First-principles data

compound & space group & theory & calculated Eg (direct) [eV] \\
\hline
KBaBiHfO6 & F-43m, cubic & hybrid DFT (HSE06) & 3.02 \\